First-principles data

adsorbate-free Co (0001) facet, surface Co atom (bonded to 9 Co, and to W of the adsorbate; 0.1 Å below the adsorbate-free surface's top heavy atom) beside the adsorbed product of the step WCl5 → WCl4* + Cl*, coverage 1.19 per nm²
functional: RPBE ΔSCF on r²SCAN+rVV10 geometries
remark: its lab check passed, but had no case like this; the program warned about the relaxation's electronic state; the product may have lower forms; about the mean of a spin-split line
Co 2p3/2 binding energy shift relative to the substrate peak: 0.31 eV